First-principles data

cristobalite-like GeSe$_{2}$ in No. 122, Cl atom occupying a Se lattice site ($\mathrm{Cl_{Se}}$); hybrid DFT (HSE06); nearest-neighbour distance d$_{NN}$ of Cl (neighbour: Ge), charge +1: 2.40 Å; Δr(Cl) from the lattice site, q = +1: 0.34 Å; nearest-neighbour distance d$_{NN}$ of Cl (neighbour: Ge), charge -1: 2.16 Å; Δr(Cl) from the lattice site, q = -1: 0.94 Å
Ge4Se3S in P-1, interstitial Cl, an ordered alloy; DD-RSH-CAM; nearest-neighbour distance d$_{NN}$ of Cl (neighbour: Ge), charge +1: 2.13 Å; nearest-neighbour distance d$_{NN}$ of Cl (neighbour: Ge), charge -1: 2.25 Å